DFT results

Mn₁₂Ge₁₁O₃₃(CO₃) (P1) was studied in HSE06, where its density ρ equals 4.73 g/cc.
Ba₅Bi₂O₉Cl₂ (P6₃/mmc) was studied in r²SCAN, where its magnetic moment per atom equals 0.00 μ_B/atom.
Si₁₆C₁₅N (Cm) was studied in r²SCANh, where its volume equals 10.3 Å³ per atom.
Within r²SCAN, SrCu₂Al (R3̄m) is found to have a formation energy of -0.26 eV/atom.
CaSc2Se4 (P2/m) was studied in r²SCAN+rVV10, where its volume equals 25.1 Å³ per atom.
the (010) Ba₂Ta₂O₇ surface (Cmcm) was studied in r²SCAN+rVV10, where its valence band maximum below the vacuum level equals 7.21 eV.
Si₁₇O₆N₁₄ (P2₁) (compare: mixture) was studied in RPBE, where its DFT-RPBE band gap energy Eg equals 1.67 eV.
Li₂Te·2H₂O (Cmmm) was studied in r²SCAN+rVV10, where its computed VBM–CBM gap equals 3.07 eV.